Computed values

Crystal  Space group  Case  measured  Functional  Remark  Result
wurtzite FH4N  -  at 9 GPa  -  HSE  -  calculated minimum vertical band gap 8.254 eV
BaNiSi2  R3m, rhombohedral  -  -  SevenNet-0 (machine-learned potential)  -  average volume per atom 21.2 A^3/atom
wurtzite CdTe  P63mc, hexagonal  -  -  B1WC  -  minimum optical phonon frequency ω_min at the Γ point (imaginary modes negative) 28.35 cm-1
CScZr3  Pm-3m, cubic  -  -  LDA  -  VRH Poisson's ratio 0.283; polycrystalline longitudinal sound velocity 6.118 km/s; speed of sound (shear waves, polycrystal) 3.365 km/s; elastic-constant Debye temperature TD 420.5 K
GeNi2SiY2  P-6m2, hexagonal  -  -  LDA  -  E_form -0.78 eV atom⁻¹
Al3Bi3Cs2H3K  R3, rhombohedral  -  -  SevenNet-l3i5 (machine-learned potential)  -  average volume per atom 30.1 A^3/atom
MgZnS2  R3m  -  -  HSE  -  calculated band gap 3.66 eV
Al4AsP2Sb  R3m, rhombohedral  -  -  TASK  -  CBM effective mass 0.33 m0
HgMgP4PbSn  I-4, tetragonal  -  -  MS2  doubtful: it includes the strain energy of another functional's geometry  energy of mixing ΔE_mix (reference states: MgHgSn2P4 and MgHgPb2P4, both in space group I-4) 0.232 meV atom⁻¹
CSc2  Fd-3m, cubic  -  -  GGA-PBEsol  doubtful  electron-phonon coupling strength λ 0.239; conduction-electron mean free path at 300 K 4.266 nm
BaSrCu4  Immm  -  -  GGA-PBEsol  -  minimum optical phonon frequency ω_min at the Γ point (imaginary modes negative) 56.47 cm-1
C2CuN2Se2  P-1, triclinic  -  -  HISS  -  magnetization M 0.14 μ_B/atom
AlB2  P6/mmm, hexagonal  -  -  MACE-MPA-0 (machine-learned potential)  -  average volume per atom 8.4 A^3/atom
Ag2BaSi2  I4/mmm, tetragonal  -  -  optB88-vdW  -  average volume per atom 22.0 A^3/atom
Al2Au2Sr  I4/mmm, tetragonal  -  -  TPSS  -  E_form -0.58 eV atom⁻¹
Zr4Si2CN  P-3m1  -0.75% biaxial strain in the (0001) plane  -  HSE  without LO-TO splitting  highest optical phonon frequency at Γ 592 cm-1
C4SiTa2Ti  P2/m, monoclinic  on the lattice of TiAlTa2C4  -  HSE  -  electronic DOS in a window of about ±0.2 eV centered on the Fermi energy 0.263 states/eV per atom
Hf2S3Se  Pm, monoclinic  -0.75% biaxial strain in the (100) plane  -  PET-MAD-S 1.6+D3(BJ) (machine-learned potential)  -  average volume per atom 22.8 A^3/atom
In3AuP4  I-42m  -  -  r²SCAN  -  average volume per atom 24.6 A^3/atom
CdPb3Se4  C2/m, monoclinic  -  -  r²SCAN  -  min. Pb–1NN distance 2.996 Å; maximum distance from Pb to its first-shell neighbors 3.189 Å
CdNa2SeSiTe3  Cm, monoclinic  -  -  r²SCAN  doubtful  hole eff. mass (directional harmonic avg.) 0.728 m0
AlGaPSb  Pmm2, orthorhombic  +3% biaxial strain in the (010) plane  -  MS2  doubtful: the gap is so narrow that the bands may be crossed or inverted  calculated minimum vertical band gap 0.285 eV
InAlP2  I-42d  +3% biaxial strain in the (001) plane, other dimensions held  Al0.5In0.5P (alloy, F-43m): smallest direct gap 2.61 eV (film, 6e+17 carriers per cm³, p-type cladding layer in laser structure, photoreflectance)  HSE  -  calculated band gap 2.15 eV
WRu3Si2  P4/mmm  -  -  optB86b-vdW  -  average volume per atom 13.2 A^3/atom